Calculated properties

Pb4SeSTe2 (P2/m) was studied in PW91 (remark: doubtful: it includes the strain energy of another functional's geometry), where its energy of mixing from Pb2SeTe and Pb2STe in the R-3m structure equals 2.567 meV/atom.